DFT results

When one Au atom on free-standing monolayer 1H-WS2 with a vacancy of one W and all its six S neighbours is calculated with r²SCAN+rVV10 (remark: not checked against measurements; the empty opening is metastable; the atom falls into the opening, which then holds it; leaving the opening costs more), the barrier to pass through the sheet from where it lands is 0.00 eV.
When single Hf atom on free-standing monolayer 1H-WS$_2$ with one S of the top layer substituted by O is calculated with RPBE on r²SCAN+rVV10 geometries (remark: not checked against measurements), the barrier to pass through the sheet from where it lands (from above) is 4.08 eV and the barrier to pass through the sheet from where it lands (from below) is 2.76 eV.
When Bi adatom on free-standing 1H-MoS$_2$ monolayer with a θ = 21.8° 5-7 tilt GB featuring S-S bonds is calculated with RPBE on r²SCAN+rVV10 geometries (remark: not checked against measurements; assumes that the spin changes freely), the barrier to pass through the sheet from where it lands is 2.93 eV.
We ran rev-vdW-DF2 on r²SCAN+rVV10 geometries on single Ca atom on free-standing monolayer 1H-MoS$_2$ with a V_MoS6 vacancy complex (one Mo and its six S neighbours missing) (remark: not checked against measurements; the empty opening is metastable; leaving the opening costs more) and found that its barrier to pass through the sheet from where it lands is 0.67 eV.
We ran RPBE on r²SCAN+rVV10 geometries on a single Ru adatom on freestanding graphene with one C vacancy, lattice expanded 4% in both in-plane directions (remark: not checked against measurements; leaving the opening costs more) and found that its barrier to pass through the sheet from where it lands is 2.49 eV.
When lone titanium atom on a free-standing one-layer 1T-HfS$_2$ membrane with two S vacancies, one in each face and as near each other as possible is calculated with RPBE on r²SCAN+rVV10 geometries (remark: not checked against measurements; the highest hop lies on one face, not in the crossing), the barrier to pass through the sheet from where it lands is 1.93 eV.
When lone tantalum atom on a free-standing one-layer 1H-MoTe$_2$ membrane with one vacant Te column (two Te atoms missing) is calculated with RPBE on r²SCAN+rVV10 geometries (remark: not checked against measurements; leaving the opening costs more), the barrier to pass through the sheet from where it lands is 0.95 eV.
When lone potassium atom on a free-standing one-layer 1H-WS$_2$ membrane with one vacant S column (two S atoms missing) is calculated with rev-vdW-DF2 on r²SCAN+rVV10 geometries (remark: not checked against measurements), the barrier to pass through the sheet from where it lands is 9.07 eV.
We ran RPBE on r²SCAN+rVV10 geometries on single Pb atom on a freestanding 1L graphene sheet with no defects (remark: not checked against measurements) and found that its barrier to pass through the sheet from where it lands is 12.48 eV.
When unsupported single-layer h-BN containing one B monovacancy (V_B) with a single Cl atom on it is calculated with rev-vdW-DF2 on r²SCAN+rVV10 geometries (remark: r2SCAN+rVV10 missed the one such barrier measured; partly strain, at r2SCAN+rVV10's lattice constant), the barrier to pass through the sheet from where it lands is 1.83 eV, the energy relative to the free atom (at the transition state for passing through) is -0.78 eV, the energy relative to ½ Cl2 (at the transition state for passing through) is 0.64 eV and the energy relative to an adatom on the pristine sheet (at the transition state for passing through) is -0.04 eV.
When Ir on free-standing graphene with a 21.8° tilt GB (5-7 defects) is calculated with HSE06+rVV10 on r²SCAN+rVV10 geometries (remark: not checked against measurements), the barrier to pass through the sheet from where it lands is 4.46 eV.
When lone copper atom on a free-standing one-layer 1T-TiS$_2$ membrane with two S vacancies, one in each face and as near each other as possible is calculated with rev-vdW-DF2 on r²SCAN+rVV10 geometries (remark: not checked against measurements; the empty opening is metastable; a trap on the path costs more to leave; assumes that the spin changes freely), the barrier to pass through the sheet from where it lands is 0.63 eV.
We ran RPBE on r²SCAN+rVV10 geometries on single Sn atom on freestanding graphene with a divacancy reconstructed into three pentagons and three heptagons (remark: not checked against measurements) and found that its barrier to pass through the sheet from where it lands is 7.45 eV.
We ran RPBE on r²SCAN+rVV10 geometries on single Ir adatom on a free-standing pristine 1H-MoS$_2$ monolayer (remark: not checked against measurements) and found that its barrier to pass through the sheet from where it lands is 3.58 eV.
We ran rev-vdW-DF2 on r²SCAN+rVV10 geometries on one Ni atom on free-standing monolayer 1T-ZrS2 with two S vacancies, one in each face and as close as they can be (remark: not checked against measurements; the empty opening is metastable) and found that its barrier to pass through the sheet from where it lands is 1.30 eV.
We ran HSE06+rVV10 on r²SCAN+rVV10 geometries on one Ti atom on a substrate-free 1H-MoS$_2$ single layer with an isolated S vacancy in the upper atomic plane of S (remark: not checked against measurements; the top is a crossing of two electronic states; assumes that the spin changes freely) and found that its barrier to pass through the sheet from where it lands (from above) is 4.68 eV and its barrier to pass through the sheet from where it lands (from below) is 2.97 eV.
When isolated Ru atom on a suspended pristine GaSe monolayer is calculated with r²SCAN+rVV10 (remark: not checked against measurements; a trap on the path costs more to leave), the barrier to pass through the sheet from where it lands is 0.11 eV.
When one Cr atom on free-standing monolayer h-BN with a four-atom hole (one N and its three neighbours) whose 6 rim atoms each carry one H is calculated with rev-vdW-DF2 on r²SCAN+rVV10 geometries (remark: not checked against measurements), the barrier to pass through the sheet from where it lands is 1.06 eV.
When one Na atom on free-standing pristine monolayer 1T-HfS2 is calculated with r²SCAN+rVV10 (remark: not checked against measurements; may not be converged), the barrier to pass through the sheet from where it lands is 5.27 eV.
When one Cu atom on a freestanding ML h-BN membrane with a single B-site vacancy (V_B) is calculated with rev-vdW-DF2 on r²SCAN+rVV10 geometries (remark: not checked against measurements; assumes that the spin changes freely; leaving the opening costs more), the barrier to pass through the sheet from where it lands is 0.51 eV.
When single Ni atom on free-standing monolayer 1H-WSe$_2$ with one Se of the top layer substituted by O is calculated with r²SCAN+rVV10 (remark: not checked against measurements), the barrier to pass through the sheet from where it lands (from above) is 1.96 eV and the barrier to pass through the sheet from where it lands (from below) is 2.32 eV.
We ran r²SCAN+rVV10 on one Cu atom on free-standing graphene with a 21.8° tilt boundary of pentagons and heptagons (remark: not checked against measurements) and found that its barrier to pass through the sheet from where it lands is 5.04 eV.
When Rh adatom on free-standing 1H-MoSe$_2$ monolayer with a Mo monovacancy is calculated with HSE06+rVV10 on r²SCAN+rVV10 geometries (remark: not checked against measurements; a trap on the path costs more to leave; leaving the opening costs more), the barrier to pass through the sheet from where it lands is 0.43 eV.
We ran HSE06+rVV10 on r²SCAN+rVV10 geometries on one Au atom on free-standing nanoporous graphene with a H-terminated one-ring pore (6 C atoms removed, 6 rim atoms each bonded to one H) (remark: not checked against measurements) and found that its barrier to pass through the sheet from where it lands is 1.69 eV.